First-principles data

Compound & Space group & Method & Remark & Formation energy per atom [eV/atom] & observed \\
\hline
CaPb$_{2}$Ti$_{3}$O$_{9}$ & P4mm, #99 & MACE-MPA-0+D3(BJ) (machine-learned potential) & - & -2.79 & - \\
Ca3Zr3In2N2 & P-4m2 & PET-MAD-S 1.6 (machine-learned potential) & - & -0.88 & - \\
In$_{4}$AlSb$_{2}$As$_{3}$ & C2, #5 & GGA-PBEsol & - & -0.16 & - \\
Al2AsSb & P3m1 & WC & - & -0.25 & - \\
HfZr2SiO8 & Cm & GGA-PBEsol & - & -3.27 & - \\
PbWS2Te2 & P3m1 & MACE-MPA-0 (machine-learned potential) & doubtful: it includes the strain energy of another functional's geometry & -0.18 & - \\
NaSnP & P4/nmm, #129 & revPBE & doubtful: it includes the strain energy of another functional's geometry & -0.06 & - \\
ScAl$_{3}$N$_{4}$ & Cm, #8 & GGA-PBE & doubtful: it includes the strain energy of another functional's geometry & -1.44 & - \\
L12-ordered Au$_{3}$Cu & - & PET-OMAD-S (machine-learned potential) & - & -0.03 & Au3Cu (phase not stated): formation enthalpy = -16.1 kJ/mol (298 K) \\
AlB$_{7}$P$_{8}$ & Imm2, #44 & GGA-PBEsol & doubtful: it includes the strain energy of another functional's geometry & 0.19 & - \\
ScFe$_{7}$O$_{12}$ & Cm, #8 & PBE+U & - & -1.83 & - \\
Ge4SSeTe2 & Pm & DFT-LDA & doubtful: it includes the strain energy of another functional's geometry & -0.12 & - \\
Sc5GaN6 & P4/mmm & GGA-PBEsol & - & -1.74 & - \\
BiTiO$_{3}$ & R3m, #160 & LAK & doubtful: it includes the strain energy of another functional's geometry & -2.19 & - \\
VWMo$_{2}$Si$_{8}$ & I-4m2, #119 & GGA-PBE & - & -0.43 & - \\
Nb$_{2}$SiC & P4/mmm, #123 & GGA-PBE & - & -0.01 & - \\